First-principles data

TPSS gives BeMn3O6 (R3, rhombohedral) a largest local spin magnetic moment μ_spin of 4.234 μ_B.
r2SCAN meta-GGA gives perovskite O3RuY a magnetization M of 0.20 Bohr magnetons per atom.
M06 predicts that CdHg2S2Se (Cmc21, orthorhombic) has a computed minimum direct energy gap of 1.549 eV.
r2SCAN meta-GGA predicts that AlCo2La2 (Immm, orthorhombic) has a heat of formation of -0.11 eV/atom.
r2SCAN meta-GGA predicts that F4ORb2STe (Cm, monoclinic) (remark: doubtful) has a reciprocal of the direction-averaged inverse hole effective mass of 7.864 m0.
HSE06 hybrid DFT predicts that AuIrS2 (R-3m, rhombohedral) has a computed band-gap energy of 2.11 eV.
In the lab, unstrained Te (P3121) shows a band gap of 0.34 eV (crystalline Te). HSE06 hybrid DFT gives Te (P3121) (-0.5% uniaxial strain along [0001]) a computed band-gap energy of 1.06 eV.
DFT (PBEsol) gives Si2Ta2Ti (P4/mbm, tetragonal) (remark: without LO-TO splitting) a highest Γ-point phonon frequency of 497 1/cm.
r2SCAN meta-GGA predicts that BaS2 (I4/mcm) (on the lattice of SrS2) has an average distance from each atom to its closest neighbor of 2.414 Å and an average distance from the Ba site to its 8 nearest neighbors of 3.110 Å.
DFT (PBEsol) gives CsO2Y (P63/mmc, hexagonal) a computed band-gap energy of 2.82 eV.
DFT-LDA predicts that nickel diselenide (P-3m1, trigonal) (remark: without LO-TO splitting) has a highest Γ-point phonon frequency of 275 1/cm.
DFT (PBEsol) predicts that Cu3O2Rb (P-3m1, trigonal) has a minimum optical phonon frequency ω_min at the Γ point (imaginary modes negative) of 39.35 1/cm, an ε∞ (isotropic average) of 4.964 and a static refractive index n(0) averaged over directions of 2.228.
DD-r2SCANH+SOC gives Al3As4GaMg4O4 (P1, triclinic) a computed minimum direct energy gap of 2.611 eV.
PET-OMat-S (machine-learned potential) predicts that Al2As3In2Sb (R3m, rhombohedral) (+2% uniaxial strain along [1-100]) has a minimum optical phonon frequency ω_min at the Γ point (imaginary modes negative) of 19.92 1/cm.
HSE12s gives Se5TeZr3 (P31m, trigonal) a computed band-gap energy of 0.77 eV.
rSCAN gives BCa2Cu (R3m, rhombohedral) a computed band-gap energy of 0.00 eV.
r2SCAN+D4 gives AlBLi2Se4 (I-4, tetragonal) a computed minimum direct energy gap of 3.013 eV.
r2SCAN meta-GGA predicts that NbNiPt2 (Pmmn) has a DOS within ~0.2 eV of EF of 0.505 states/eV per atom.
EV93 gives Pb2SSeSn2Te2 (Cm, monoclinic) (remark: doubtful) a reciprocal of the direction-averaged inverse hole effective mass of 0.146 m0.
DD-r2SCANH gives BeSe2Zn (I-42d, tetragonal) a computed minimum direct energy gap of 3.984 eV.
vdW-DF-cx gives HfSe2BrCl (P1) a computed band-gap energy of 1.41 eV.
DFT (PBEsol) predicts that Si2Ge3 (R-3m) has a minimum optical phonon frequency ω_min at the Γ point (imaginary modes negative) of 50.74 1/cm, a κl,avg (300 K) of 34.70 W/mK, a 300 K lattice thermal conductivity (LTC) transverse to the c axis of 41.03 W/mK, a c-axis lattice thermal conductivity at 300 K of 22.06 W/mK and an orientation-averaged phonon thermal conductivity at 300 K for isotopically pure material of 38.29 W/mK.
HSE06 hybrid DFT predicts that Cd2HgMgSeTe3 (Cm, monoclinic) has a computed band-gap energy of 1.22 eV.
SevenNet-0 (machine-learned potential) predicts that hcp Au (P63/mmc) (+0.5% uniaxial strain along [11-20]) has a strain energy of 0.040 meV per atom and a uniaxial stress (tension positive) of 0.136 GPa.